r2SCAN+rVV10//rev-vdW-DF2 gives the decomposition of surface-bound CH$_{3}$CHO to surface-bound CH$_{3}$CO and hydrogen adatom on Ir(111) (remark: not checked against measurements) a ΔE$_{r}$ (each adsorbed species calculated separately) of -0.93 eV.